a-SiO$_{2}$ with a surface OH coverage of 4.1 per nm², reaction O-H* + RuCpEt(CO)2 → O-Ru(C5H5)(CO)2* + C2H6 (RuCpEt(CO)2 = dicarbonyl(cyclopentadienyl)(ethyl)ruthenium) at a full inhibitor layer of (dimethylamino)trimethylsilane (bound by SiMe3(NMe2) + H* → SiC3H9* + C2H7N; 2.8 per nm²), 1.45 nm² periodic slab, gas held at 10 Pa | transition-state theory on optB88-vdW//r2SCAN+rVV10 (remark: not checked against measurements; from a constrained structure, not a true saddle; one patch of a glass that a learned potential made; the slab has a lower form; with estimated vibrations) | log10(k/s⁻¹) from the adsorbed state at 250 °C -23.4
low-density amorphous structure of InGaZnO$_{4}$ at 5.53 grams per cubic centimetre, Zn atom (neighbours O at 1.88, 1.94, 2.05 and 2.06 Å; nearest metal Zn at 2.91 Å; 4.56 Å from the defect) at an O vacancy (charge +1; the missing O was bonded to 1 In and 2 Ga; nearest metals Ga at 1.7 Å, In at 2.2 Å, Ga at 2.5 Å, Zn at 3.0 Å and Ga at 3.5 Å) | HSE06 on r2SCAN geometries (remark: a learned potential made the glass; it may ionize in a larger cell; this form is never the stable one in HSE06) | site-projected s spin magnetisation (PAW sphere) 0.005 electrons | on-site p spin magnetisation within the PAW radius 0.004 electrons | d contribution to the atomic spin moment inside the PAW sphere 0.000 electrons
monoclinic HfO2 in P21/c, P on O's site, on the O site with 3 Hf neighbours at a mean 2.08 Å, net spin 0 μB at charge +7 and 1 μB at charge +6 | DD-r2SCAN (remark: it has rearranged away from the named sites; one charge is never the lowest (negative U); an unsure charge correction) | ΔQ (+7/+6) 3.86 amu^½ Å | maximum ionic displacement between the +7 and +6 charge states 0.51 angstrom
dissociation of adsorbed O$_{2}$ into 2 adsorbed O atoms on Ru(10$\bar{1}$5) | optB88-vdW//rev-vdW-DF2 (remark: not checked against measurements) | Δ$_{r}$E for separately adsorbed species -3.57 eV
hydroxylated α-Al2O3(0001), with 15.3 bridging OH per nm², gain peak (mostly the symmetric Si-H stretch of SiH3 bonded to O) in the infrared difference spectrum (after less before, reacting groups only, field normal to the surface, 20 cm-1 line width) of the step O-H* + SiH3(NSi2H6) → O-SiH3* + disilazane, 1.4 nm² cell | r2SCAN+rVV10 (remark: such values missed their lab check in r2SCAN+rVV10; the product may have lower forms) | harmonic normal-mode frequency 2203 cm⁻¹
BHCl(ads) → BCl(ads) + H(ads) on the Mo(110) surface | r2SCAN+rVV10//rev-vdW-DF2 (remark: not checked against measurements) | Δ$_{r}$E for separately adsorbed species -0.15 eV
Al2 Cu1 in I4/mcm, free-standing 1.12 nm thick (101) film, 18 atomic layers thick, terminated on each side by Al 0.34 Å above the next Cu plane before relaxation, current in the [010] direction at 300 K | RPBE on rescaled r2SCAN geometries (remark: not checked against measurements; partly reconstructed from the ideal cut) | Sharvin conductance per unit width 8.96 G₀/nm | G$_{ballistic}$/A 0.606 ×10¹⁵ S/m² | area-normalized ballistic conductance relative to bulk 0.643 | conductivity normalised by its bulk value at the same constant τ 0.408
Si, substitutional oxygen atom, charge 0, C2v symmetry, atom: the defect's O, with 2 Si as neighbours | r²SCAN | ∠(Si–O–Si) 149 °
amorphous oxide with a metal composition of In:Ga:Zn = 2:2:1, O atom (bonded to 1 In and 2 Ga; 2.52 Å from the defect) at interstitial H (charge +1; as a hydroxyl; nearest metals Ga at 2.4 Å, Zn at 2.6 Å, In at 2.7 Å, Ga at 2.8 Å and In at 2.9 Å) | r²SCAN (remark: not checked against measurements; a learned potential made the glass; without the cell's charged background, about 0.2 eV higher per unit of positive charge; with the core hole its sign may differ) | initial-state O 1s core-level shift (CLS) from the mean O binding energy in the defect-free film -0.08 eV | initial-state contribution to the O 1s binding energy shift, referenced to the same atom with no defect present 0.10 eV